DFT-PBEsol run on Bi2AlGa in R3m, rhombohedral finished: density ρ = 6.698 g/cm^3, average distance from each atom to its closest neighbor = 2.744 Å, unit cell dimension a = 4.486 Å, length of lattice vector c = 21.96 Å, average of the 4 shortest interatomic distances from the Bi site = 2.747 Å
vdW-DF-C09 run on Sc2GeSb2S7 in P-3m1, trigonal (remark: doubtful) finished: CBM effective mass = 0.47 m_e